Simulation summary

Sr2Au3Zn4Sn (P-4m2), neutral vacancy on the Au sublattice (4-fold site), 30-atom cell; optPBE-vdW; near-Fermi-level density of states (DOS, window half-width ≈ 0.4 eV) 0.439 states/eV per atom
YScCTe(11-20) surface (P6_3mc), 7.3 Å film; HSE06 (remark: doubtful: this k-mesh is coarse for a metal); valence band maximum below the vacuum level 5.2 eV
SrMg2Pt (Cmcm); PBEsol (remark: without LO-TO splitting); highest optical phonon frequency at Γ 267 cm^-1
ordered MgSn0.5Si0.5As2 (I-4); PBEsol; computed band gap 1.0 eV
RbVN2 (I-42d); rMS-RPBEl; E_form -0.6 eV per atom
sodium gallate (NaGaO2) (I-42d), Li incorporated on the Na sublattice, 1 in 8; r2SCAN; lattice parameter a 5.108 Å; unit-cell parameter c 7.760 Å; average nearest-neighbor distance at the 4-coordinate dopant site 2.169 Å; per-atom volume change ΔV/V_0 -1.710 %
K3Ag3Sb2 (R-3m); SevenNet-0+D3(BJ) (machine-learned potential); elastic stiffness coefficient c44 6.70 GPa; Poisson's ratio (Voigt–Reuss–Hill average) 0.334; longitudinal sound velocity v_l (polycrystalline) 2.673 km s⁻¹; transverse sound velocity v_t of the polycrystalline aggregate 1.335 km s⁻¹; Debye temperature Θ_D from the average sound velocity 144.3 K
α-germanium nitride, Na incorporated on the Ge sublattice (site 2 of 2), 1 in 12; HSE06; substitutional energy 6.9 eV